compound	symmetry	case	theory	remark	result
CuPt-ordered Ga2AsSb(11-20) surface	R3m	8.5 Å film	MACE-MPA-0 (machine-learned potential)	-	γ_surf 0.44 J m⁻²
FeAl	Pm-3m	(110) surface, 6.1 Å film	DFT-PBEsol	-	D(E) averaged from about 0.2 eV below to about 0.2 eV above EF 1.281 states/eV per atom; spin polarisation in the vicinity of the Fermi level -70.23 %; maximum local spin moment 2.008 Bohr magnetons
KYC4	C2/m	Ca substituting for Y, 1 in 6	RPBE	-	calculated largest eigenvalue gap in the neighborhood of the Fermi level 2.416 eV; calculated HOMO-LUMO energy gap ΔEHL 0.000 eV
Mg2 N2 Sr1	P-3m1	Sb at the Mg position (Sb_Mg), 12.5% Sb	PBE+D3(BJ)	doubtful	total spin magnetic moment of the cell 0.111 Bohr magnetons; maximum local spin moment 0.035 Bohr magnetons